Computed values

Formula, System, Functional, Remark, Initial-state XPS shift of the O 1s line relative to its mean position within the amorphous InGaZnO₄ [eV]
bilayer of a-SiO₂ on top of a-InGaZnO₄, model's only O atom bonded to one Si and one Zn in the amorphous SiO2 in a stack, PBEsol on HSE06 geometries, atoms' shifts narrowly missed their lab check; one small model of the interface; includes this model's interface dipole, -1.10